MFM capacitor at V = 0 (film: Pca21 Hf0.5Zr0.5O2 (111), both electrodes: Ru (0001)), cation-ordered monodomain film of 6 cation layers, hcp Ru strained to the film lattice, sharp interfaces, P relative to cubic fluorite, top interface with 1/2 excess O per terminal cation, P toward the bottom electrode by PBEsol on r2SCAN+rVV10 geometries (remark: not checked against measurements) -> shift of the top interface's electron barrier from the stoichiometric interface's 0.44 eV
(001)-oriented polar orthorhombic Hf0.5Zr0.5O2 (space group Pca2_1) between short-circuited titanium-terminated TiN(111) electrodes, 8 cation planes thick, ordered alloy, rock-salt TiN strained to fit the film, abrupt single-domain model, polarization counted from cubic fluorite, with 1 O added for each outermost cation at its top interface, polarized toward the top interface by PBEsol on r2SCAN+rVV10 geometries (remark: not checked against measurements; a band edge is near the Fermi level in r2SCAN+rVV10, so carriers may spill into the film; the reference film became distorted at an interface) -> shift of the top interface's electron barrier from the stoichiometric interface's -0.20 eV
a shorted capacitor of wurtzite Al0.67Sc0.33N (0001) between Al(111) electrodes, 8 cation planes thick, ordered alloy with zigzag chains of the rarer cation, fcc Al strained to fit the film, abrupt single-domain model, with 1/3 N added for each outermost cation at its top interface, polarized toward the top interface by LDA on r2SCAN+rVV10 geometries (remark: not checked against measurements; an electrode reconstructed; an electrode reconstructed in the reference capacitor) -> shift of the top interface's electron barrier from the stoichiometric interface's -0.24 eV
MFM capacitor at V = 0 (film: Pca21 Hf0.5Zr0.5O2 (001), both electrodes: W (110)), t = 8 cation layers, ordered alloy, bcc W strained to film, monodomain, abrupt interfaces, P = 0 for cubic fluorite, +1/6 O per outermost cation at top interface, P up (toward top) by TASK on r2SCAN+rVV10 geometries (remark: not checked against measurements) -> shift of the top interface's electron barrier from the stoichiometric interface's -0.03 eV
MFM capacitor at V = 0 (film: Pca21 Hf0.5Zr0.5O2 (001), both electrodes: Mo (110)), 8 cation planes thick, ordered alloy, bcc Mo strained to fit the film, abrupt single-domain model, polarization counted from cubic fluorite, with Nb in place of all the outermost cations and 1/2 O added for each outermost cation at its top interface, polarized toward the top interface by r2SCAN+rVV10 (remark: not checked against measurements) -> shift of the top interface's electron barrier from the stoichiometric interface's 0.23 eV
tetragonal BaTiO3(001) film (space group P4mm) between two short-circuited SrO-terminated SrRuO3(001) electrodes, 17 cation planes thick, ending in TiO2, cubic perovskite SrRuO3 strained to fit the film, abrupt single-domain model, with Zr in place of all the outermost cations at its top interface, polarized away from the top interface by r2SCAN+rVV10 (remark: not checked against measurements; a band edge is near the Fermi level in r2SCAN+rVV10, so carriers may spill into the film) -> shift of the top interface's electron barrier from the stoichiometric interface's -0.21 eV
short-circuited Pt(111)/wurtzite Al0.67Sc0.33N(0001)/Pt(111) capacitor, 8 cation planes thick, ordered alloy with zigzag chains of the rarer cation, fcc Pt strained to fit the film, abrupt single-domain model, with 1/3 N removed and 1/3 O added for each outermost cation at its top interface, polarized toward the top interface by RPBE on r2SCAN+rVV10 geometries (remark: not checked against measurements) -> shift of the top interface's electron barrier from the stoichiometric interface's -0.69 eV
tetragonal PbTiO3(001) film (space group P4mm) between two short-circuited RuO2-terminated SrRuO3(001) electrodes, 17 cation planes thick, ending in PbO, cubic perovskite SrRuO3 strained to fit the film, abrupt single-domain model, with Sr in place of all the outermost cations at its top interface, polarized away from the top interface by TASK on r2SCAN+rVV10 geometries (remark: not checked against measurements; sensitive to spin; a band edge is near the Fermi level in r2SCAN+rVV10, so carriers may spill into the film; a band edge is near the Fermi level in r2SCAN+rVV10, so carriers may spill into the film in the reference capacitor) -> shift of the top interface's electron barrier from the stoichiometric interface's 0.31 eV
wurtzite Al0.67Sc0.33N(0001) film sandwiched between Ti-terminated TiN(111) electrodes under short-circuit conditions, 8 cation planes thick, ordered alloy with zigzag chains of the rarer cation, rock-salt TiN strained to fit the film, abrupt single-domain model, with 1 N added for each outermost cation at its top interface, polarized away from the top interface by TASK on r2SCAN+rVV10 geometries (remark: not checked against measurements; the electrode is strained by up to 5.6%; an electrode reconstructed) -> shift of the top interface's electron barrier from the stoichiometric interface's 1.53 eV
short-circuited Pt(001)/PbTiO3(001)/Pt(001) capacitor with a tetragonal P4mm film, 17 cation planes thick, ending in TiO2, fcc Pt strained to fit the film, abrupt single-domain model, with Hf in place of all the outermost cations at its top interface, polarized away from the top interface by TASK on r2SCAN+rVV10 geometries (remark: not checked against measurements) -> shift of the top interface's electron barrier from the stoichiometric interface's -0.26 eV